Simulation summary

Calculations on orthorhombic NiSi (Pnma) with RPBE yield a relative change in optimized cell volume vs. vdW-DF2-B86R (rev-vdW-DF2) of 2.8 %.
Calculations on hcp Ru with optB88-vdW yield a relative change in optimized cell volume vs. vdW-DF2-B86R (rev-vdW-DF2) of 1.6 %.
Calculations on alpha-MoSi2 (I4/mmm) with optB88-vdW yield a relative change in optimized cell volume vs. vdW-DF2-B86R (rev-vdW-DF2) of 1.4 %.
Calculations on B20 CoSi (P213) with RPBE yield a relative change in optimized cell volume vs. vdW-DF2-B86R (rev-vdW-DF2) of 2.7 %.
Calculations on rutile-type RuO2 with RPBE (remark: open d shells are described poorly without a U) yield a relative change in optimized cell volume vs. vdW-DF2-B86R (rev-vdW-DF2) of 3.5 %.
With RPBE, we obtain for bcc Ta a relative change in optimized cell volume vs. vdW-DF2-B86R (rev-vdW-DF2) of 3.6 %.
Calculations on black P (Cmce) with RPBE yield a relative change in optimized cell volume vs. vdW-DF2-B86R (rev-vdW-DF2) of 51.7 %.
Calculations on C11b WSi2 with optB88-vdW yield a relative change in optimized cell volume vs. vdW-DF2-B86R (rev-vdW-DF2) of 1.3 %.